First-principles data

Nb(110) on TiO2-ended SrTiO3(001) (cubic perovskite structure)
functional: r²SCAN+rVV10 with HSE06 band edges
Schottky barrier to the conduction band: 0.09 eV

cubic YPd3(111) on top of orthorhombic SrCaSn(001)
functional: r²SCAN+rVV10 with HSE06 band edges
remark: this method failed a lab check: a barrier's change between two metals on one substrate
Schottky barrier to the conduction band: 0.45 eV
Schottky barrier to the valence band: 0.16 eV